DFT results

r2SCAN with semicore states run on a-In-Zn-O (cation ratio In:Zn = 5:1), In atom (bonded to 6 O at 2.02 to 2.46 Å), quenched structure 3, no defects (remark: such values missed their lab check, which had only other elements; a learned potential made the glass) finished: ¹¹⁵In quadrupolar coupling constant C_Q = 350 MHz
HSE06 on r2SCAN geometries run on a-In-Ga-O (cation ratio In:Ga = 3:1), In atom (bonded to 7 O; to 6 O without the defect; 3.57 Å from the defect) at an O vacancy with one H 2.3 Å away (charge -1; as H on metal; the missing O was bonded to 3 In; the metals nearest to the vacant site are In at 1.3 Å, In at 2.0 Å, In at 2.5 Å, In at 3.7 Å and In at 3.8 Å) (remark: such values missed their lab check, which had only other elements; a learned potential made the glass; the structure isn't a minimum in HSE06; it may ionize in a larger cell; metals trap two of the electrons, and in HSE06 such forms are almost never as stable as charge +1) finished: ¹¹⁵In quadrupolar coupling constant C_Q = 143 MHz
LAK on r2SCAN geometries run on a-In-Ga-O (cation ratio In:Ga = 2:1), In atom (bonded to 6 O; 2.82 Å from the defect) at interstitial H (charge +1; as a hydroxyl; nearest metals In at 2.5 Å, In at 2.7 Å, In at 2.7 Å, In at 2.8 Å and In at 2.9 Å) (remark: such values missed their lab check, which had only other elements; a learned potential made the glass) finished: ¹¹⁵In quadrupolar coupling constant C_Q = 200 MHz